DFT results

## PSG with a cation fraction P/(P + Si) of 1/9 (model Si32P4O74), reaction P=O + H2 → P(H)-OH of one molecule with one P=O bond, at one 1.45 Å bond picked for a low product, with the attacked P bonded to 4 O, and the double bond's O to 1 P, with the molecule beside it, before it reacts
r²SCAN+rVV10 results
remark: the glass is a bond-switching model
distance from the attacked P to the double bond's O: 1.45 Å
distance from the attacked P to the molecule's attacking H: 4.48 Å
distance from the molecule's attacking H to the transferred H: 0.74 Å
distance from the double bond's O to the transferred H: 3.66 Å